SrMnO2Br (space group Cmcm) was studied in r2SCAN+U, where its average atomic basin volume of strontium from Bader analysis equals 18.0 Å³, its average atomic basin volume of manganese from Bader analysis equals 11.2 Å³, its average atomic basin volume of oxygen from Bader analysis equals 15.0 Å³ and its average atomic basin volume of bromine from Bader analysis equals 38.9 Å³.
Within DFT (r2SCAN), IrSb3 (space group Im-3) is found to have an average atomic basin volume of iridium from Bader analysis of 22.8 Å³ and an average atomic basin volume of antimony from Bader analysis of 25.9 Å³.
Within r2SCAN+U, BaCuCr2O8 (space group P-1) is found to have an average atomic basin volume of barium from Bader analysis of 23.7 Å³, an average atomic basin volume of copper from Bader analysis of 8.9 Å³, an average atomic basin volume of chromium from Bader analysis of 7.0 Å³ and an average atomic basin volume of oxygen from Bader analysis of 14.2 Å³.
YMg7Cu5 (space group Imm2) was studied in DFT (r2SCAN), where its average atomic basin volume of yttrium from Bader analysis equals 18.7 Å³, its average atomic basin volume of magnesium from Bader analysis equals 8.6 Å³ and its average atomic basin volume of copper from Bader analysis equals 29.7 Å³.
Within DFT (r2SCAN), Y3Fe3Bi (space group P63/m) is found to have an average atomic basin volume of yttrium from Bader analysis of 19.0 Å³, an average atomic basin volume of iron from Bader analysis of 19.7 Å³ and an average atomic basin volume of bismuth from Bader analysis of 45.6 Å³.
CaAuIn2 (space group Cmcm) was studied in DFT (r2SCAN), where its average atomic basin volume of calcium from Bader analysis equals 14.8 Å³, its average atomic basin volume of gold from Bader analysis equals 28.7 Å³ and its average atomic basin volume of indium from Bader analysis equals 25.5 Å³.
CoPt9In2 (space group P4/mmm) was studied in DFT (r2SCAN), where its average atomic basin volume of cobalt from Bader analysis equals 9.8 Å³, its average atomic basin volume of platinum from Bader analysis equals 16.9 Å³ and its average atomic basin volume of indium from Bader analysis equals 12.7 Å³.
Ba2In4GaAl3 (space group P-4m2) was studied in DFT (r2SCAN), where its average atomic basin volume of barium from Bader analysis equals 28.4 Å³, its average atomic basin volume of indium from Bader analysis equals 31.0 Å³, its average atomic basin volume of gallium from Bader analysis equals 24.1 Å³ and its average atomic basin volume of aluminum from Bader analysis equals 20.6 Å³.
Within DFT (r2SCAN), LuCu4Al (space group Cmmm) is found to have an average atomic basin volume of lutetium from Bader analysis of 14.9 Å³, an average atomic basin volume of copper from Bader analysis of 15.9 Å³ and an average atomic basin volume of aluminum from Bader analysis of 9.4 Å³.
Ag8Zn (space group I4/mmm) was studied in DFT (r2SCAN), where its average atomic basin volume of silver from Bader analysis equals 17.3 Å³ and its average atomic basin volume of zinc from Bader analysis equals 13.9 Å³.
Au3SnSb3 (space group P-1) was studied in r2SCAN+rVV10, where its average atomic basin volume of gold from Bader analysis equals 25.1 Å³, its average atomic basin volume of tin from Bader analysis equals 21.8 Å³ and its average atomic basin volume of antimony from Bader analysis equals 27.0 Å³.
KTl2WCl8 (space group P2/m) was studied in r2SCAN+U+rVV10, where its average atomic basin volume of potassium from Bader analysis equals 22.2 Å³, its average atomic basin volume of thallium from Bader analysis equals 31.5 Å³, its average atomic basin volume of tungsten from Bader analysis equals 11.9 Å³ and its average atomic basin volume of chlorine from Bader analysis equals 31.3 Å³.
Within DFT (r2SCAN), MgZrPt2Bi2 (space group I-42d) is found to have an average atomic basin volume of magnesium from Bader analysis of 6.6 Å³, an average atomic basin volume of zirconium from Bader analysis of 15.3 Å³, an average atomic basin volume of platinum from Bader analysis of 28.8 Å³ and an average atomic basin volume of bismuth from Bader analysis of 28.7 Å³.
Within DFT (r2SCAN), Ta2NbRh (space group P42/mmc) is found to have an average atomic basin volume of tantalum from Bader analysis of 16.0 Å³, an average atomic basin volume of niobium from Bader analysis of 15.1 Å³ and an average atomic basin volume of rhodium from Bader analysis of 20.9 Å³.
Within DFT (r2SCAN), NbPd5Pt6 (space group Immm) is found to have an average atomic basin volume of niobium from Bader analysis of 11.4 Å³, an average atomic basin volume of palladium from Bader analysis of 14.2 Å³ and an average atomic basin volume of platinum from Bader analysis of 16.7 Å³.
Hf3PtC (space group Cmcm) was studied in DFT (r2SCAN), where its average atomic basin volume of hafnium from Bader analysis equals 14.3 Å³, its average atomic basin volume of platinum from Bader analysis equals 27.8 Å³ and its average atomic basin volume of carbon from Bader analysis equals 14.3 Å³.
Rh4Zn2SnSi (space group P4/mmm) was studied in DFT (r2SCAN), where its average atomic basin volume of rhodium from Bader analysis equals 16.2 Å³, its average atomic basin volume of zinc from Bader analysis equals 10.3 Å³, its average atomic basin volume of tin from Bader analysis equals 15.1 Å³ and its average atomic basin volume of silicon from Bader analysis equals 10.6 Å³.
SrSnS2 (space group Pmn21) was studied in r2SCAN+rVV10, where its average atomic basin volume of strontium from Bader analysis equals 18.6 Å³, its average atomic basin volume of tin from Bader analysis equals 23.8 Å³ and its average atomic basin volume of sulfur from Bader analysis equals 31.2 Å³.
Within DFT (r2SCAN), Y5Cu4Ag (space group P4/mmm) is found to have an average atomic basin volume of yttrium from Bader analysis of 16.8 Å³, an average atomic basin volume of copper from Bader analysis of 25.1 Å³ and an average atomic basin volume of silver from Bader analysis of 29.0 Å³.
Within DFT (r2SCAN), ScFe4Al (space group F-43m) is found to have an average atomic basin volume of scandium from Bader analysis of 10.4 Å³, an average atomic basin volume of iron from Bader analysis of 14.7 Å³ and an average atomic basin volume of aluminum from Bader analysis of 13.1 Å³.
NiCr3(PO4)6 (space group P1) was studied in r2SCAN+U, where its average atomic basin volume of nickel from Bader analysis equals 7.1 Å³, its average atomic basin volume of chromium from Bader analysis equals 6.4 Å³, its average atomic basin volume of phosphorus from Bader analysis equals 2.8 Å³ and its average atomic basin volume of oxygen from Bader analysis equals 14.9 Å³.
NH4VO2(HPO4) (space group Pca21) was studied in r2SCAN+rVV10, where its average atomic basin volume of nitrogen from Bader analysis equals 14.7 Å³, its average atomic basin volume of hydrogen from Bader analysis equals 2.3 Å³, its average atomic basin volume of vanadium from Bader analysis equals 6.9 Å³, its average atomic basin volume of phosphorus from Bader analysis equals 2.8 Å³ and its average atomic basin volume of oxygen from Bader analysis equals 16.1 Å³.
Within DFT (r2SCAN), ScCuIn5 (space group P4/mmm) is found to have an average atomic basin volume of scandium from Bader analysis of 13.3 Å³, an average atomic basin volume of copper from Bader analysis of 15.8 Å³ and an average atomic basin volume of indium from Bader analysis of 25.1 Å³.
Sr(OH)Cl·4H2O (space group P-1) was studied in r2SCAN+rVV10, where its average atomic basin volume of strontium from Bader analysis equals 16.4 Å³, its average atomic basin volume of oxygen from Bader analysis equals 16.3 Å³, its average atomic basin volume of hydrogen from Bader analysis equals 2.1 Å³ and its average atomic basin volume of chlorine from Bader analysis equals 33.7 Å³.